First-principles data

| formula | symmetry | case | method | result |
|---|---|---|---|---|
| Mn6In3GaAl2 | Cm | - | r2SCAN meta-GGA | net spin moment 1.75 μB per atom |
| Hf2Zn2Ga (110) surface | No. 65 | 8.0-Å-thick slab | HSE12+SOC | density of states N(E) averaged over approximately E_F ± 0.2 eV 0.572 states/eV per atom |